Computed values

Within SevenNet-l3i5 (machine-learned potential), ZnPdZr4 (space group #65) is found to have an energy of formation of -0.32 eV per atom.
PdMgSrGe2 (space group #119) was studied in PET-MAD-S 1.6 (machine-learned potential), where its energy of formation equals -0.64 eV per atom.